Simulation summary

DFT (LDA) run on CIN (space group R3m), P = 1 GPa finished: directionally averaged hole effective mass (harmonic mean) = 1.866 m0
TM run on FeCoZn (space group P63/mmc), in the unit cell of FeCoSi finished: magnetic moment = 1.2 μB/atom
MS1 run on Hf2Co3NiSi4 (space group C222) (remark: doubtful: it includes the strain energy of another functional's geometry) finished: E_f = -0.7 eV per atom
rVV10 run on VMo3S7Se (space group Cm), uniaxial strain ε = -1% along [001] finished: computed energy band gap = 0.0 eV
rVV10 run on C7H6N4S3 (space group P-1) (remark: doubtful: the cell isn't fully relaxed) finished: E_f = 0.0 eV per atom
DSH run on C4Br4S3 (space group P-1), -1.5% isotropic strain within the (010) plane finished: computed energy band gap = 3.9 eV
DFT-HSE06 run on UCuAs2 (space group P4/nmm), +0.5% biaxial strain in the (001) plane (remark: doubtful: differences from other cells or methods may come from unequal k-meshes, smearings or other settings) finished: largest on-site spin moment = 2.016 Bohr magnetons
vdW-DF-cx run on ordered Zr0.25Ti0.75Se3 (space group Cm), +1% axial strain along [100] at fixed cross-section (remark: doubtful: the gap is so narrow that the bands may be crossed or inverted) finished: computed energy band gap = 0.1 eV
rev-vdW-DF2 run on AgWP2S6 (space group P2/c) finished: average volume per atom = 20 Å^3/atom
DFT-PBEsol run on Na2BePbP2 (space group P3m1), -2% biaxial strain in the (0001) plane finished: average volume per atom = 21 Å^3/atom
mBJ run on Cs2CdAsH (space group P21/m) finished: conduction-band effective mass = 0.44 m0
N12 run on FePdCu2 (space group I-4m2), all spins aligned parallel finished: magnetic moment = 0.8 μB/atom